{"formula": "1T-CrSe2", "xc": "r2SCAN+rVV10", "net magnetic moment μ [μB per atom]": 0.77}